First-principles data

Compound  Symmetry  Theory  Remark  Energy relative to the composition-weighted average of Hg2SnSiP4 and Cd2SnSiP4 in their Ama2 forms [meV per atom]
monoclinic CdHg3Sn2Si2P8  #5  HSE06  doubtful: it includes the strain energy of another functional's geometry  1.020